Simulation summary

1. gaseous NiCl2(NMe3), name: dichloro(trimethylamine)nickel: binary-encounter-Bethe (BEB) theory on Hartree-Fock orbitals with an ωB97M-V threshold (remark: not checked against measurements; its ionization threshold is unsure; Hartree-Fock's electronic state may differ from DFT's) k_ion (Maxwellian electrons, kBT = 2 eV) 3.4e-16 m³/s, k_ion (Maxwellian electrons, kBT = 3 eV) 3.1e-15 m³/s, k_ion (Maxwellian electrons, kBT = 5 eV) 2.2e-14 m³/s, k_ion (Maxwellian electrons, kBT = 10 eV) 1.2e-13 m³/s
2. electron-induced dipolar dissociation of gaseous C2H5Cl into Cl⁻ and C2H5⁺, parent molecule: chloroethane: ωB97M-V//ωB97X-D3(BJ) (remark: not checked against measurements) thermodynamic threshold energy at 0 K 8.02 eV
3. SrTiO3 (perovskite, 4 f.u. cell, 1 Zr in place of Ti), P4 phase, (001) film, biaxial strain of -3%: r2SCAN+rVV10 (remark: not checked against measurements; for one orientation of the dopants) Zr-site ECoN 5.9, greatest distance of any Zr atom from its ideal site 0.04 Å, mean Ti–X distance (X = bonded atom) 1.926 Å, shortest bond distance involving titanium 1.842 Å, Ti-site ECoN 5.6, greatest distance of any Ti atom from its ideal site 0.18 Å
4. Ga2O3 [C2/m, No. 12], β-Ga2O3 structure, b < c < a, β = 104°, (100)[00-1] shear, other stress components relaxed: RPBE shear stress based on instantaneous area at a shear strain γ of 17.9% 11.2 GPa
5. the transition state of the gas-phase silylation NbF5 + Si2H6 → Nb(SiH3)F4 + SiH3F, singlet path: ωB97X-D3(BJ) unsigned imaginary frequency νi 256 cm-1, niobium–silicon interatomic distance for the additional bond joining the reactants 3.15 Å, bond order (Mayer) of the additional Nb···Si bonding interaction between the reactants 0.18, niobium–hydrogen interatomic distance for the additional bond joining the reactants 2.08 Å, bond order (Mayer) of the additional Nb···H bonding interaction between the reactants 0.30, q_Hirshfeld (first reactant fragment) -0.16 e
6. wurtzite Al0.67Sc0.33N with 33.3% Ga on the cation sublattice, zero stress, one Sc16Al16Ga16N48 special quasirandom structure (SQS): GGA-PBEsol (remark: the same calculation in HSE06 missed its lab check) computed energy band gap (counting any defect levels) 3.04 eV
7. otherwise bare Ge(001)-(2×1) strained −1.5% in plane, reaction SiH2* → SiH* + H* (decomposition of an adsorbed fragment; the group's H moves to a surface Ge atom that is two bonds from its site) bridging the two atoms of one dimer (Ge and Ge), periodic surface cell, 2.48 nm²: RPBE//r2SCAN+rVV10 (remark: r2SCAN+rVV10 missed its lab check on barriers) forward reaction barrier, Ea,fwd 1.25 eV, ΔE‡_rev 0.90 eV
8. amorphous InGaZnO4 quenched at 3 K/ps, O atom (bonded to 3 In and 1 Ga; 3.02 Å from the defect) at interstitial H (charge -1; as a hydroxyl; nearest metals In at 2.5 Å, In at 2.5 Å, In at 2.7 Å, Zn at 2.8 Å and Zn at 2.8 Å): HSE06 on r2SCAN geometries (remark: such values missed their lab check; a learned potential made the glass; it may ionize in a larger cell; metals trap two of the electrons, and in HSE06 such forms are almost never as stable as charge +1; includes a lasting rearrangement of the glass) electric quadrupole coupling constant C_Q of the O-17 nucleus -2.59 MHz